First-principles data

A Tiᵢ center in diamond cubic silicon (charge +2, spin 1, about C3v symmetry, nucleus: Si with 4 Si at 2.34 to 2.42 Å and 1 Ti at 2.51 Å, 2.51 Å from the atom with the most spin) was studied in HSE06 (remark: the isotropic part lacks core polarization), where its principal ²⁹Si hyperfine value (smallest in size) equals 4.23 MHz, its principal ²⁹Si hyperfine value (middle in size) equals 4.23 MHz and its principal ²⁹Si hyperfine value (largest in size) equals 5.55 MHz.